Computed values

According to ωB97M-V//ωB97X-D3(BJ), the gas-phase formation of Ti(SiCl₃)Cl₃ and HCl from TiCl₄ and SiHCl₃ by silylation (remark: not checked against measurements) has an activation enthalpy ΔH‡ at 298 K for the singlet pathway from isolated reactants of 204.5 kJ mol⁻¹.
At the RPBE level, Al grown pseudomorphically on Pd(110) (remark: the same calculation in r2SCAN+rVV10 missed its lab check on wetting; the program warned about an electronic state; the slab's magnetism may be an artefact) shows a differential formation energy per atom of monolayer 1, unstrained bulk metal reference (wetting if negative) of -1.87 eV, a differential formation energy per atom of monolayer 2 (reference: unstrained bulk metal) of 0.09 eV, a differential formation energy per atom of monolayer 3 (reference: unstrained bulk metal) of -0.23 eV, a change in surface energy on adding the first monolayer, relative to the bulk metal of -2.68 J/m2, an average energy per atom to desorb the whole first monolayer as free atoms of 5.03 eV and a first-monolayer subsurface energy relative to the surface overlayer, per atom (negative if burial is favoured) of -0.29 eV.
According to HSE06 ΔSCF on r²SCAN+rVV10 geometries, a C atom (in C7H9Ru; bonded to 3 H and C) of the adsorbed product of the step O-H* + Ru(EtCp)(dmpd) → O-Ru(EtCp)* + Hdmpd (dmpd = 2,4-dimethylpentadienyl) on α-cristobalite SiO₂ (101) with silanol number αOH = 4.9 nm⁻² (single silanols) (surface coverage 0.61 nm⁻²) (remark: not checked against measurements; the product may have lower forms) has a core-level C 1s binding-energy shift (relative to C bonded to 3 H and C in gaseous Ru(EtCp)(dmpd), 1.52 Å from its heavy neighbour) of -0.05 eV.
According to rev-vdW-DF2, Hacac* → acac* + H* on the Ru(101̄5) surface (Hacac: acetylacetone (enol), acac: acetylacetonate) (remark: this method missed its lab check) has an ETS − EIS, with the adsorbed reactant as initial state of 0.62 eV and a transition-state energy referenced to the vapor-phase reactant of -1.79 eV.
At the r²SCAN+rVV10 level, a single Ge adatom on uncoated TiN(100) shows a nearest-neighbour distance to N at the preferred adsorption site of 1.94 Å, an adatom height at the lowest-energy site, relative to the outermost atom of the clean surface of 1.78 Å, a q_Bader at the most stable adsorption site of -0.25 e and a size of the adatom's Hirshfeld spin moment at its lowest-energy binding site of 0.00 μB.
According to r²SCAN+rVV10, Ba₂HfO₄ in the Ruddlesden-Popper structure ((001)-oriented film under +2% biaxial strain, space group I4/mmm, axes of the ideal Ruddlesden-Popper cell with a ≤ b) (remark: this method missed its lab check; functionals give different space groups; r2SCAN+rVV10 missed a lab check of how strain shifts anatase's soft mode) has a soft-mode frequency along the a axis of 91 cm⁻¹, a frequency of the soft mode polarized along b of 91 cm⁻¹, a wavenumber of the soft transverse optical phonon polarised along c of 143 cm⁻¹, a relative weight of the soft mode in the phonon part of the permittivity (E ∥ a) of 0.69, a ratio of the soft-mode dielectric strength to the ionic permittivity along b of 0.69 and a c-axis soft-mode contribution normalized to the c-axis ionic dielectric constant of 0.35.
According to DFT (r2SCAN), an extra Na atom in organosilicate glass (SiCOH) with two methyl groups to three Si (charge +1, mean over cells' lowest sites) (remark: this method missed its lab check; the glass is a bond-switching model) has a dNN of Na of 2.34 Å.
According to LAK + Boltzmann transport, CsCl-type RuAl(110) under a thin melt-quenched Si3N4 layer (layer of 49 atoms per nm², mean of 2 samples, 101 Å² surface cell) (remark: the same calculation in r2SCAN missed its lab check on pure metals; a learned potential made the layer) has a non-specularity 1 − p of electron scattering (0 if specular) of 0.771, a surface-scattering contribution to the resistivity–thickness product per surface, thick-film limit, averaged over current directions of 8.44 μΩ cm nm, a thickness-normalised excess resistivity Δρ·d for one surface of a thick film, current in the [001] direction of 4.51 μΩ cm nm and a thickness-normalised excess resistivity Δρ·d for one surface of a thick film, current in the [11̄0] direction of 12.38 μΩ cm nm.
According to PBEsol ΔSCF on r²SCAN+rVV10 geometries, an F atom (bonded to H, and to Al of the surface; donating an H bond to O) of intact adsorbed HF on bare amorphous Al2O3 (coverage 0.90 per nm²) (remark: its lab check passed, but had no case like this; one small patch, and a learned potential made the glass; at best metastable, as a reacted form is lower) has a F 1s core ionization energy (relative to the vacuum level of the surface with no adsorbate, calibrated using one experimental peak) of 692.45 eV.
According to HSE06 on r²SCAN geometries, a Zn atom (bonded to 4 O; 3.99 Å from the defect) at an O vacancy holding one H (charge -1; as H on metal; the missing O was bonded to 2 In and 2 Ga; nearest metals In at 1.5 Å, Zn at 1.7 Å, In at 2.3 Å, Ga at 2.8 Å and Ga at 3.7 Å) in amorphous In-Ga-Zn oxide (In:Ga:Zn = 4:2:3) (remark: such values missed their lab check; a learned potential made the glass; metals trap two of the electrons, and in HSE06 such forms are almost never as stable as charge +1) has a ⁶⁷Zn quadrupolar coupling constant C_Q of 24.9 MHz.
According to r²SCAN ΔSCF on r²SCAN+rVV10 geometries, a Cl atom (in Cl2HHfO; bonded to Hf; one of 2 alike) of the adsorbed product of the step O-HfCl3* + H2O → O-HfCl2(OH)* + HCl (earlier: HfCl4 binds at O-H and loses Cl as HCl) on amorphous HfO2 with 6.7 OH per nm² (coverage 0.84 per nm²) (remark: its lab check passed, but had no case like this; one small patch, and a learned potential made the glass; the product may have lower forms) has a Cl 2p3/2 core ionization energy (relative to the vacuum level of the surface with no adsorbate, calibrated using one experimental peak) of 203.31 eV.
According to PBE0-D3(BJ)/SMD//B3LYP-D4, Si–O bond breaking in Si(OH)₃-OSn(OH)₃ (a cluster representing tin silicate) via H₃O⁺-assisted hydrolysis in water (3 extra explicit H2O, [etchant] = 1 M, associative pathway) (remark: this method missed its lab check; the change with temperature is unreliable; the metal has fewer neighbors than in many solids, so may react far more easily than its film; the metal may hold too few waters; forms with a further bridge, which can be much lower, were left out) has a decadic logarithm of the Eyring–Polanyi rate per bond in s⁻¹ at 80 °C with etchant at 1 mol dm⁻³ of 3.3 and a decadic logarithm of the Eyring–Polanyi rate per bond in s⁻¹ at 160 °C with etchant at 1 mol dm⁻³ of 4.9.
At the LAK on r²SCAN geometries level, a Ga atom (bonded to 4 O; 3.30 Å from the defect) (the lower in coupling of 2 such) at an O vacancy (charge 0; the missing O was bonded to 1 Ga and 3 Zn; nearest metals Zn at 1.5 Å, Ga at 1.7 Å, Zn at 1.8 Å, Zn at 2.5 Å and Ga at 3.3 Å) in amorphous GaZnO_x (Ga/Zn = 1/1) (remark: such values missed their lab check; a learned potential made the glass) shows a quadrupole interaction constant C_Q of the ⁷¹Ga nucleus of -20.1 MHz.
At the optB88-vdW//rev-vdW-DF2 level, loss of one Cl atom from adsorbed SiH₂Cl to the surface, forming SiH₂* and Cl*, on Si-terminated NiSi₂(111) (remark: the same calculation in rev-vdW-DF2 missed its lab check) shows an ETS − EIS, with the adsorbed reactant as initial state of 0.71 eV.
At the DFT (r2SCAN) level, polar orthorhombic (Pca21) HfO2 with Ce on 6.25% of the cation sites ((111) film at +2% biaxial strain, one quasi-random Hf30Ce2O64 cell, uniform polarization reversal through the tetragonal structure) (remark: not checked against measurements) shows an energy barrier for polarization reversal of 50.2 meV per formula unit, a total energy change on polarization reversal with the dopant configuration frozen of -2.5 meV per formula unit and a half the switched polarization along c of 43.7 μC/cm².
According to ωB97M-V//ωB97X-D3(BJ), the gas-phase dissociative ionization e⁻ + AlMe(Me-amd) → Al(Me-amd)⁺ + CH3 + 2 e⁻ (Me-amd: N,N'-dimethylacetamidinato) (remark: not checked against measurements) has a thermochemical onset at 0 K of 8.53 eV.
At the r²SCAN-D4//PBE0-D3(BJ) level, the gas-phase reaction GeMe4 + H2O → GeMe3(OH) + CH4 (remark: not checked against measurements) shows a heat of reaction at 298 K (ΔH, negative if exothermic) of -58.2 kJ mol⁻¹.
According to B2GP-PLYP-D3(BJ)//ωB97X-D3(BJ), the gas-phase dissociative ionization e⁻ + Hdmap → (CH3)2NCH2CHCH3⁺ (rearranged) + OH + 2 e⁻ (parent molecule: 1-dimethylamino-2-propanol) (remark: this method's mean absolute error is over its lab check's limit) has a thermochemical onset at 0 K of 8.77 eV.
According to PBEsol ΔSCF on r²SCAN+rVV10 geometries, an O atom (in C6H17N2OZr; bonded to H and Zr, and to Zn of the surface; accepting an H bond from O, donating an H bond to O) of the adsorbed product of the step O-Zr(NEtMe)3* + H2O → O-Zr(NEtMe)2(OH)* + HNEtMe (earlier: Zr(NEtMe)4 binds at O-H and loses NEtMe as HNEtMe) on amorphous InGaZnO4 with 6.9 OH per nm² (coverage 0.86 per nm²) (remark: its lab check passed, but had no case like this; one small patch, and a learned potential made the glass; the surface is metastable, as it has a lower form; the product may have lower forms) has an O 1s core ionization energy (relative to the vacuum level of the surface with no adsorbate, calibrated using one experimental peak) of 535.84 eV and an O 1s chemical shift referenced to the substrate's own O 1s line of 1.19 eV.
According to RPBE//r²SCAN+rVV10, the reaction GaCl3(g) + H* → GaCl2* + HCl(g) (exchange with a surface group; the two bonds swap partners) at a surface Ge atom next to Ge on H-terminated Si(001)-(2×1) (2.36 nm² surface cell) (remark: not checked against measurements) has a surface reaction barrier from the adsorbed reactant, E_act of 1.13 eV, an energy of the transition state above the separated reactants of 1.21 eV, an Eb,rev referenced to the adsorbed products of 0.78 eV and an overall activation energy, largest rise from any state to a later one, with desorption included of 1.21 eV.
According to r²SCAN-D4/SMD//B3LYP-D4 with 12 explicit outer waters, the anation of [Ru(H₂O)₆]³⁺ by C₇H₅N₂⁻ in aqueous medium to yield [Ru(C₇H₆N₂)(OH)(H₂O)₄]²⁺ and H₂O (ligand, in any protonation state: benzimidazole) (remark: the same calculation in ωB97M-V/SMD missed its lab check; the method's mean absolute error on like measurements is 1.9 log units) has a common logarithm of the equilibrium binding constant at 25 °C of 21.7.
At the DFT (r2SCAN) level, an O atom (bonded to 3 Ga; 2.61 Å from the defect) at interstitial H (charge -1; as H on metal; nearest metals Ga at 1.6 Å, Ga at 2.0 Å, Ga at 2.7 Å, Ga at 2.8 Å and Ga at 3.2 Å) in a-Ga₂O₃ (remark: such values missed their lab check; a learned potential made the glass; usually not the lowest form at this charge) shows a C_Q (e²qQ/h) of ¹⁷O of 7.05 MHz and an EFG tensor asymmetry of 0.39.
According to hybrid DFT (HSE06), a N interstitial defect in 4H-silicon carbide (P6₃mc) (4H polytype, charge +2, spin 1/2, about Cs symmetry, nucleus: Si with 3 C at 1.83 to 1.86 Å and 1 N at 1.84 Å, 1.84 Å from the atom with the most spin, mean of 2 alike) (remark: the isotropic part lacks core polarization) has a Si-29 contact hyperfine constant of 10.9 MHz and an axial component b of the ²⁹Si hyperfine tensor (A∥ = a + 2b) of -0.29 MHz.
At the ωB97M-V//ωB97X-D3(BJ) level, the gas-phase ion-pair formation e⁻ + AlCl2(dmp) → AlCl(dmp)⁺ + Cl⁻ + e⁻ (dmp: 3-dimethylaminopropyl) (remark: not checked against measurements) shows a thermochemical onset at 0 K of 7.08 eV.